| compound | space group | system | theory | remark | ΔE_sub [eV] |
|---|---|---|---|---|---|
| La4PdAg3 | P4/mmm, no. 123 | Au on the Ag site (14-fold site), 1 in 12 | SG4 | doubtful: it includes the strain energy of another functional's geometry | -1.05 |
| MgScPt4Si2 | Amm2, no. 38 | Au on the Pt site (site 2 of 2), 1 in 12 | HSE06 | - | 1.23 |
| scheelite-type ScVO4 | I41/a | Zn substituting for Sc, 1 in 10 | HSE06 | - | 9.06 |
| V4HfTiO10 | Amm2, no. 38 | S on the O site (next to 1 Hf and 2 V), 1 in 30 | r2SCAN+D3(BJ)-ATM | doubtful: it includes the strain energy of another functional's geometry | 3.74 |
| Mg2Pb3S3Se2 | C2/m, no. 12 | As on the S site (next to 3 Mg and 3 Pb), 1 in 9 | HSE06 | doubtful: it includes the strain energy of another functional's geometry | 2.09 |
| Au2Ga2Sn | P63/mmc | Si substituting for Ga, 1 in 12 | PET-OMAD-S (machine-learned potential) | - | 0.46 |
| Cu2Al2Se3Te | C2 | Br substituting for Se (site 2 of 2), 1 in 12 | HSE06 | - | 2.11 |
| VNi2Al | Fm-3m, no. 225 | Co on the Ni site, 1 in 16 | r2SCAN+rVV10 | doubtful | -0.05 |
| YAg2Si2 | I4/mmm, no. 139 | Sr on the Y site, 1 in 5 | PET-OMat-S (machine-learned potential) | - | 0.61 |
| enargite-type Cu3PSe4 | - | Hg on the Cu site (site 1 of 2), 1 in 12 | PET-OMat-S (machine-learned potential) | - | 0.55 |
| Ti2Ni | Fd-3m, no. 227 | Nb on the Ti site (6-fold site), 1 in 16 | r2SCAN | - | 0.55 |
| AgZnPS4 | I-4, no. 82 | Ge on the P site, 1 in 5 | PBEsol | - | 0.66 |